Simulation summary

Formula & Symmetry & Method & Result \\
\hline
monoclinic C₃Ga₃Sc₂W₄ & C2/c & r2SCAN meta-GGA & electric field gradient V_zz at Sc -1.06 ×10²¹ V/m²; η of the EFG at Sc 0.63; Sc quadrupolar coupling magnitude 5.63 MHz; highest nuclear quadrupole resonance frequency of scandium 1.16 MHz \\
trigonal S₂Se₄TiV₂ & P3m1 & r2SCAN+rVV10 & per-atom electron population of the occupied Ti(3d) states 2.6; per-atom electron population of the occupied V(3d) states 3.8; DOS-weighted average of E − E_F over occupied V 3d states -2.12 eV; per-atom electron population of the occupied Se(4p) states 4.4; DOS-weighted average of E − E_F over occupied Se 4p states -2.95 eV; per-atom electron population of the occupied S(3p) states 4.5 \\